| Crystal | Space group | Case | Method | Theoretical VBM–CBM gap [eV] |
|---|---|---|---|---|
| monoclinic IrCo<sub>2</sub> (001) surface | C2/c, monoclinic | 10.4 Å thick | PBE | 0.00 |